Calculated properties

Calculations on Co2OS in P-6m2 (at 10 GPa) with r2SCAN yield a lowest optical phonon at the zone centre (negative if imaginary) of 161.5 cm⁻¹.
Calculations on Eu2Ir4AlSi4 in Cmcm with PBE+U yield a magnetic moment of 0.0 μB/atom.